| Compound | Space group | Case | Method | Electron affinity [eV] | expt. |
|---|---|---|---|---|---|
| ordered Ga$_{0.4}$Al$_{0.6}$P$_{0.4}$As$_{0.6}$ | Cm, monoclinic | (010)-oriented surface, 4.0 Å thick | PBE+D3 | 3.72 | - |
| zinc-blende ZnO | - | (110)-oriented surface, 11.3 Å thick | DFT-LDA | 5.23 | ZnO (P63mc): electron affinity 4.2 eV (approximate) |
| ordered Ga$_{0.5}$Al$_{0.5}$N | P3m1, trigonal | (11$\bar{2}$0)-oriented surface, 6.3 Å thick | HSE06@PBE | 3.32 | - |
| ordered In$_{0.5}$Ga$_{0.5}$P | P3m1, trigonal | (11$\bar{2}$0)-oriented surface, 6.1 Å thick | DFT (PBE) | 4.39 | - |
| AlGa$_{2}$Sb$_{3}$ | Imm2, orthorhombic | (100)-oriented surface, 8.7 Å thick | DFT (PBEsol) | 4.08 | - |
| Rb$_{5}$H$_{4}$Cl | I4/mmm, tetragonal | (001)-oriented surface, 9.3 Å thick | DFT (r2SCAN) | 0.57 | - |
| Si$_{4}$H | - | 2D form | DFT (PBE) | 3.73 | - |
| ordered Sn$_{0.5}$Si$_{0.5}$O$_{2}$ | Cmmm, orthorhombic | (010)-oriented surface, 12.7 Å thick | DFT (PBE) | 5.52 | - |